{"compound": "Cs2PtBr3F3", "space_group": "Fmm2", "system": "on the lattice of Cs2PtCl3F3", "method": "r2SCAN meta-GGA", "mean nearest-neighbour distance [Å]": 2.435, "Br-site bond distance averaged over the first neighbor shell [Å]": 2.445}
{"compound": "Ti2VWSi8", "space_group": "C222", "system": "-3% biaxial strain in the (001) plane, other dimensions held", "method": "r2SCAN meta-GGA", "mean nearest-neighbour distance [Å]": 2.436, "shortest bond length from W to its first coordination sphere [Å]": 2.511, "maximum distance from W to its first-shell neighbors [Å]": 2.700}
{"compound": "TaNb5C6", "space_group": "P-6", "system": "+2% biaxial strain parallel to (0001), zero out-of-plane strain", "method": "r2SCAN meta-GGA", "mean nearest-neighbour distance [Å]": 2.187, "shortest bond length from Nb to its first coordination sphere [Å]": 2.163, "maximum distance from Nb to its first-shell neighbors [Å]": 2.253}
{"compound": "WZrSe4", "space_group": "P-6m2", "system": "keeping the WMoSe4 lattice", "method": "PBE+D3(BJ)", "mean nearest-neighbour distance [Å]": 2.580, "average distance from the Zr site to its 6 nearest neighbors [Å]": 2.630}
{"compound": "GeC", "space_group": "Pm", "system": "+1% strain along [100], no Poisson relaxation", "method": "DFT (PBE)", "mean nearest-neighbour distance [Å]": 1.831, "shortest bond length from Ge to its first coordination sphere [Å]": 2.048, "maximum distance from Ge to its first-shell neighbors [Å]": 2.233}
{"compound": "Ta2VCN2", "space_group": "P3m1", "system": "on the lattice of Ta2NbCN2", "method": "DFT (PBEsol)", "mean nearest-neighbour distance [Å]": 2.205, "average distance from the V site to its 6 nearest neighbors [Å]": 2.181}
{"compound": "BaMoO3", "space_group": "C2/m", "system": "keeping the BaBiO3 lattice", "method": "DFT (PBEsol)", "mean nearest-neighbour distance [Å]": 2.312, "average distance from the Mo site to its 6 nearest neighbors [Å]": 2.173}
{"compound": "ordered SnS0.5Se1.5", "space_group": "P3m1", "system": "keeping the W2SSe3 lattice", "method": "PBE+D3(BJ)", "mean nearest-neighbour distance [Å]": 2.702, "average distance from the Sn site to its 6 nearest neighbors [Å]": 2.795}
{"compound": "tausonite (SrTiO3)", "system": "+2.4% biaxial strain parallel to (110), zero out-of-plane strain", "method": "DFT (PBEsol)", "mean nearest-neighbour distance [Å]": 2.133, "shortest bond length from O to its first coordination sphere [Å]": 1.971, "maximum distance from O to its first-shell neighbors [Å]": 1.995}
{"compound": "Pb3F5I", "space_group": "Cmc21", "system": "+1.2% shear, axes [010] and [100]", "method": "r2SCAN meta-GGA", "mean nearest-neighbour distance [Å]": 2.491, "shortest bond length from Pb to its first coordination sphere [Å]": 2.313, "maximum distance from Pb to its first-shell neighbors [Å]": 2.997}
{"compound": "Sb2SeTe2", "system": "isolated sheet, under an in-plane biaxial strain of +2.4%", "method": "DFT (PBE)", "mean nearest-neighbour distance [Å]": 3.032, "thickness d from the bottommost to the topmost atom [Å]": 6.926, "shortest bond length from Se to its first coordination sphere [Å]": 3.061, "maximum distance from Se to its first-shell neighbors [Å]": 3.061}
{"compound": "CuAlPBr", "system": "isolated sheet, under an in-plane biaxial strain of +0.5%", "method": "DFT (PBE)", "mean nearest-neighbour distance [Å]": 2.362, "thickness d from the bottommost to the topmost atom [Å]": 3.683, "shortest bond length from Al to its first coordination sphere [Å]": 2.221, "maximum distance from Al to its first-shell neighbors [Å]": 2.221}
{"compound": "ZrHf2SSe5", "space_group": "P3m1", "system": "+1% strain along [0001], no Poisson relaxation", "method": "r²SCAN+rVV10", "mean nearest-neighbour distance [Å]": 2.649, "shortest bond length from Se to its first coordination sphere [Å]": 2.668, "maximum distance from Se to its first-shell neighbors [Å]": 2.683}
{"compound": "Hf3SnSe2S6", "system": "isolated sheet, under an in-plane biaxial strain of +3%", "method": "DFT (PBEsol)", "mean nearest-neighbour distance [Å]": 2.585, "thickness d from the bottommost to the topmost atom [Å]": 3.189, "shortest bond length from Hf to its first coordination sphere [Å]": 2.553, "maximum distance from Hf to its first-shell neighbors [Å]": 2.699}
{"compound": "TiO2", "space_group": "P42/nmc", "system": "keeping the HfO2 lattice", "method": "DFT (PBEsol)", "mean nearest-neighbour distance [Å]": 1.946, "average distance from the Ti site to its 4 nearest neighbors [Å]": 1.946}
{"compound": "TiCo2Al", "space_group": "P4/mmm", "system": "+3% biaxial strain in the (110) plane, other dimensions held", "method": "DFT (PBE)", "mean nearest-neighbour distance [Å]": 2.575, "shortest bond length from Co to its first coordination sphere [Å]": 2.575, "maximum distance from Co to its first-shell neighbors [Å]": 2.575}
{"compound": "Pt2TiCu9", "space_group": "P4/mmm", "system": "keeping the Pt2NiCu9 lattice", "method": "DFT (PBEsol)", "mean nearest-neighbour distance [Å]": 2.558, "average distance from the Ti site to its 12 nearest neighbors [Å]": 2.562}
{"compound": "FeCo4Ni", "space_group": "P3m1", "system": "+1% biaxial strain parallel to (0001), zero out-of-plane strain", "method": "DFT (PBEsol)", "mean nearest-neighbour distance [Å]": 2.451, "shortest bond length from Co to its first coordination sphere [Å]": 2.435, "maximum distance from Co to its first-shell neighbors [Å]": 2.527}
{"compound": "RuCoAl2", "space_group": "P4/mmm", "system": "+2% strain along [110], no Poisson relaxation", "method": "DFT (PBEsol)", "mean nearest-neighbour distance [Å]": 2.542, "shortest bond length from Al to its first coordination sphere [Å]": 2.542, "maximum distance from Al to its first-shell neighbors [Å]": 2.542}
{"compound": "ordered ZnSe0.75Te0.25", "system": "isolated sheet", "method": "DFT (PBEsol)", "mean nearest-neighbour distance [Å]": 2.523, "thickness d from the bottommost to the topmost atom [Å]": 3.226, "lattice parameter a [Å]": 4.057, "lattice constant b [Å]": 8.098, "average distance from the Zn site to its 8 nearest neighbors [Å]": 2.707}
{"compound": "SnW3O8", "space_group": "R-3", "system": "on the lattice of Zr3SnO8", "method": "DFT (PBEsol)", "mean nearest-neighbour distance [Å]": 2.021, "average distance from the W site to its 6 nearest neighbors [Å]": 1.991}
{"compound": "Ta2C", "space_group": "Pbcn", "system": "keeping the Mo2C lattice", "method": "DFT (PBEsol)", "mean nearest-neighbour distance [Å]": 2.089, "average distance from the Ta site to its 3 nearest neighbors [Å]": 2.100}
{"compound": "NiHgAl4", "space_group": "R-3m", "system": "-3% biaxial strain parallel to (0001), zero out-of-plane strain", "method": "DFT (PBEsol)", "mean nearest-neighbour distance [Å]": 2.397, "shortest bond length from Hg to its first coordination sphere [Å]": 2.614, "maximum distance from Hg to its first-shell neighbors [Å]": 2.810}
{"compound": "Sn3SeTe2", "space_group": "I4/mmm", "system": "+1.8% shear, axes [001] and [100]", "method": "DFT (PBEsol)", "mean nearest-neighbour distance [Å]": 3.027, "shortest bond length from Se to its first coordination sphere [Å]": 2.959, "maximum distance from Se to its first-shell neighbors [Å]": 3.094}
{"compound": "Ag5CuSn6", "space_group": "P-3m1", "system": "-1.5% biaxial strain parallel to (0001), zero out-of-plane strain", "method": "DFT-LDA", "mean nearest-neighbour distance [Å]": 2.695, "shortest bond length from Sn to its first coordination sphere [Å]": 2.667, "maximum distance from Sn to its first-shell neighbors [Å]": 2.804}
{"compound": "WHfTe4", "system": "sheet", "method": "DFT (PBE)", "mean nearest-neighbour distance [Å]": 2.793, "thickness d from the bottommost to the topmost atom [Å]": 3.850, "lattice parameter a [Å]": 3.694, "lattice constant b [Å]": 6.452, "average distance from the Hf site to its 6 nearest neighbors [Å]": 2.880}
{"compound": "TeSeO6", "space_group": "Pmma", "system": "keeping the WSeO6 lattice", "method": "DFT (PBE)", "mean nearest-neighbour distance [Å]": 1.794, "average distance from the Te site to its 5 nearest neighbors [Å]": 1.924}
{"compound": "PdCo2B", "space_group": "Pnma", "system": "on the lattice of FeCo2B", "method": "DFT (PBEsol)", "mean nearest-neighbour distance [Å]": 2.001, "average distance from the Pd site to its 2 nearest neighbors [Å]": 2.124}
{"compound": "NaCl-type YAs", "system": "keeping the YP lattice", "method": "DFT (PBEsol)", "mean nearest-neighbour distance [Å]": 2.801, "average distance from the As site to its 6 nearest neighbors [Å]": 2.801}
{"compound": "GeSb2Se4", "space_group": "R-3m", "system": "+3.38% shear, axes [11-20] and [0001]", "method": "DFT (PBEsol)", "mean nearest-neighbour distance [Å]": 2.733, "shortest bond length from Sb to its first coordination sphere [Å]": 2.785, "maximum distance from Sb to its first-shell neighbors [Å]": 2.828}
{"compound": "MnFeCo", "space_group": "I4mm", "system": "+1.12% shear strain between [100] and [001]", "method": "DFT (PBE)", "remark": "doubtful", "mean nearest-neighbour distance [Å]": 2.457, "shortest bond length from Fe to its first coordination sphere [Å]": 2.464, "maximum distance from Fe to its first-shell neighbors [Å]": 2.519}
{"compound": "ZrSe2", "system": "sheet", "method": "DFT (PBEsol)", "mean nearest-neighbour distance [Å]": 2.673, "thickness d from the bottommost to the topmost atom [Å]": 3.160, "lattice parameter a [Å]": 3.734, "average distance from the Zr site to its 6 nearest neighbors [Å]": 2.673}